Computed values

GGA-PBEsol run on Hf2InAlC (space group P4/mmm) finished: ρλ perpendicular to the c-axis = 12.61 10⁻¹⁶ Ω m², ρλ along the c-axis = 10.07 10⁻¹⁶ Ω m², Poisson's ratio (Voigt–Reuss–Hill average) = 0.370, longitudinal acoustic velocity (polycrystalline average) = 4.407 km/s, shear sound speed (polycrystalline) = 2.000 km/s, Debye characteristic temperature from elastic data = 263.3 K
GGA-PBEsol run on BaCaLa₂Ir (space group P4/mmm) finished: ρλ perpendicular to the c-axis = 26.05 10⁻¹⁶ Ω m², ρλ along the c-axis = 19.52 10⁻¹⁶ Ω m², Poisson's ratio (Voigt–Reuss–Hill average) = 0.296, longitudinal acoustic velocity (polycrystalline average) = 3.316 km/s, shear sound speed (polycrystalline) = 1.786 km/s, Debye characteristic temperature from elastic data = 178.3 K
GGA-PBEsol run on AgCuAl₂ (space group R3m) finished: ρλ perpendicular to the c-axis = 8.608 10⁻¹⁶ Ω m², ρλ along the c-axis = 10.89 10⁻¹⁶ Ω m², Poisson's ratio (Voigt–Reuss–Hill average) = 0.358, longitudinal acoustic velocity (polycrystalline average) = 5.027 km/s, shear sound speed (polycrystalline) = 2.364 km/s, Debye characteristic temperature from elastic data = 322.6 K
r²SCAN run on MgTaRh2 (space group I4/mmm) finished: ρλ perpendicular to the c-axis = 53.29 10⁻¹⁶ Ω m², ρλ along the c-axis = 6.080 10⁻¹⁶ Ω m²